DFT results

| compound | case | theory | remark | reaction barrier measured from the adsorbed reactant [eV] | ETS − E(gas-phase reactant) [eV] |
|---|---|---|---|---|---|
| reaction Ru(PhEt)(chd)* → Ru(cyclo[C(CHCH3)CHCHCHCHCH])(chd)* + H* on Ru(0001) | PhEt: ethylbenzene, chd: 1,3-cyclohexadiene | r2SCAN+rVV10//rev-vdW-DF2 | the same calculation in rev-vdW-DF2 missed its lab check | 0.29 | -2.10 |